Calculated properties

PtPdRuO$_{6}$ (space group P312)
functional: rVV10
formation energy from the elements: -0.66 eV atom⁻¹

AlCuNiNb (space group F$\bar{4}$3m), (110) surface, 6.3-Å-thick slab
functional: DFT-PBEsol
N(E) within ~0.2 eV of E$_{F}$: 0.706 states/eV per atom

Ni$_{15}$FeMn$_{4}$ (space group P4/mmm), Al substitutional on Ni (site 1 of 6), doped with 3.33% aluminum
functional: DFT-PBEsol
N(E) within ~0.4 eV of E$_{F}$: 1.028 states/eV per atom
near-E$_{F}$ spin polarization: 5.54 %
net spin magnetisation per cell: 44.85 μB
maximum local spin moment: 3.162 μB

CuGa2AsTe2 (space group I-4m2), (100) surface, 10.4 Å film
functional: PET-MAD-S 1.6 (machine-learned potential)
surface energy σ: 0.51 J/m2

In$_{2}$TeS (space group Ima2)
functional: DFT-PBEsol
calculated bandgap energy: 0.00 eV

GaInTi$_{2}$ (space group P4/mmm), W substitutional on Ti, 1 out of 16
functional: DFT-HSE06
remark: doubtful: it includes the strain energy of another functional's geometry
substitutional energy: 1.46 eV

RuCaP (space group P4/nmm), (100) surface, 12.1-Å-thick slab
functional: AM05
N(E) within ~0.2 eV of E$_{F}$: 0.666 states/eV per atom

Pt$_{8}$Y$_{2}$P (space group Cm), neutral vacant Pt site (site 2 of 5), supercell size: 33 atoms
functional: DFT-HSE06
N(E) within ~0.4 eV of E$_{F}$: 0.369 states/eV per atom